First-principles data

crystal & space group & case & method & remark & result \\
\hline
baddeleyite-type HfO$_{2}$ & - & $\mathrm{Re_{Hf}}$ defect, net spin 3 μB at charge 0 and 2 μB at charge -1 & HISS + one-dimensional multiphonon theory with HSE06 coupling & such values missed their lab check badly, and real capture can be far faster & direct multiphonon capture cross-section at 300 K (electron capture at charge 0) 1.5e-15 cm² \\
wurtzite GaN & P63mc & Fe on Ga's site, net spin 5 μB at charge 0 and 4 μB at charge -1 & HISS + one-dimensional multiphonon theory with HSE06 coupling & this level is far from its measurements; other routes probably dominate; such values missed their lab check badly, and real capture can be far faster & direct multiphonon capture cross-section at 300 K (electron capture at charge 0) 1.8e-21 cm² \\
beta-Si$_{3}$N$_{4}$ & - & $\mathrm{C_{Si}}$–$\mathrm{H_{i}}$ pair, net spin 1 μB at charge -2 and 0 μB at charge -3, in a metastable form at charge -3 & HSE06 + one-dimensional multiphonon theory & it has rearranged away from the named sites; one charge is never the lowest (negative U); the repulsion is overstated; such values missed their lab check badly, and real capture can be far faster & direct multiphonon capture cross-section at 300 K (electron capture at charge -2) 6.9e-20 cm²; direct multiphonon capture cross-section at 150 K (electron capture at charge -2) 2.1e-21 cm²; direct multiphonon capture cross-section at 450 K (electron capture at charge -2) 3.6e-19 cm²; direct multiphonon capture coefficient at 300 K (electron capture at charge -2) 9.6e-13 cm³/s; activation energy of the capture cross-section near 300 K (electron capture at charge -2) 0.11 eV \\
diamond cubic Si & Fd-3m & Au on Si's site next to Te on Si's site, net spin 2 μB at charge +1 and 1 μB at charge 0 & DD-r²SCAN + one-dimensional multiphonon theory with HSE06 coupling & the spin is unsure; from an extrapolated curve; other routes probably dominate; such values missed their lab check badly, and real capture can be far faster & direct multiphonon capture cross-section at 300 K (electron capture at charge +1) 1.3e-22 cm² \\